Simulation summary

DFT (PBEsol) run on orthorhombic Ag₅AsS₄ [Cmc2₁, no. 36] finished: hole eff. mass (directional harmonic avg.) = 0.907 m_0
DFT (LDA) run on tetragonal ordered Sr₀.₅Ca₀.₅SnO₃ [P4/mmm, no. 123] (remark: doubtful) finished: hole eff. mass (directional harmonic avg.) = 1.008 m_0
DFT (PBE) run on orthorhombic ordered Zr₀.₅Ti₀.₅Si [Pmc2₁, no. 26] finished: electronic density of states near the Fermi level (within about 0.2 eV) = 0.290 states/eV per atom
DFT (PBE) run on monoclinic InN₆Sc₅ [C2/m, no. 12] finished: lattice parameter a = 16.68 Å, unit-cell parameter b = 3.224 Å, length of lattice vector c = 5.573 Å, ρ_calc = 4.973 g/cm³, average nearest-neighbor distance ⟨dNN⟩ = 2.244 Å, lattice parameter β (conventional cell) = 109.3 °